formula  symmetry  theory  density [g/cm³]  mean distance to the nearest neighbour [Å]  lattice constant a [Å]  lattice constant c [Å]  mean distance from the Ta site to its 8 nearest neighbours [Å]
YTa2Rh3  P4/mmm, no. 123  r2SCAN meta-GGA  11.95  2.747  3.195  10.34  2.706